crystal, space group, system, functional, remark, result
diamond (C), -, "Na_C defect, charge -2, spin 1/2, about C3v symmetry, nucleus: C with 4 C at 1.52 to 1.55 Å, 2.23 Å from the atom with the most spin, mean of 3 alike", DD-PBE0 on HSE06 geometries, -, isotropic HFCC for ¹³C 42.8 MHz; ¹³C anisotropic hyperfine parameter b (A∥ = a + 2b) 4.43 MHz; spin-up minus spin-down electron count in the atom's Voronoi cell 0.038 electrons
4H-CSi, P6_3mc, "F on the C site neighboring vanadium on the Si site, 4H polytype, charge -1, spin 3/2, on the hexagonal site of Si and the quasi-cubic site of C, about Cs symmetry, nucleus: C with 4 Si at 1.88 to 1.93 Å, 3.45 Å from the atom with the most spin, mean of 2 alike", DD-PBE0 on HSE06 geometries, -, isotropic HFCC for ¹³C 11.6 MHz; ¹³C anisotropic hyperfine parameter b (A∥ = a + 2b) 1.45 MHz; spin-up minus spin-down electron count in the atom's Voronoi cell 0.045 electrons
beta-Ga2O3, -, "(C_O–Si_Ga) defect complex, charge 0, spin 1/2, on the Ga site with 4 O at a mean 1.84 Å and the O site with 3 Ga at a mean 1.87 Å, about C1 symmetry, nucleus: C with 1 Si at 1.77 Å and 2 Ga at 1.89 to 1.94 Å, part of the defect and with the most spin", r2SCAN on HSE06 geometries, in a test radical the isotropic part was over 25% off the all-electron value, isotropic HFCC for ¹³C 142 MHz; ¹³C anisotropic hyperfine parameter b (A∥ = a + 2b) 70.9 MHz